Calculated properties

ZrHf3N3 (R3m, rhombohedral) was studied in SevenNet-0 (machine-learned potential) (remark: without LO-TO splitting), where its highest zone-center phonon frequency equals 481 cm-1.